Simulation summary

CoRh3Si8 (P422) was studied in PBEsol, where its volume equals 13.4 A^3/atom.